According to r²SCAN+rVV10, Si(OEt)4 adsorbed on TiN(111), with a full layer of O in the places of the next N (molecular adsorption, coverage 0.68 nm⁻²) (remark: an idealized termination; a bond of the surface opens) has a length of the shortest adsorbate-to-surface O-Ti bond of 2.12 Å, a largest change in C-O bond length on adsorption of 0.045 Å, a largest change in Si-O bond length on adsorption of 0.034 Å and a largest C-C bond length change, adsorbed minus free molecule of -0.010 Å.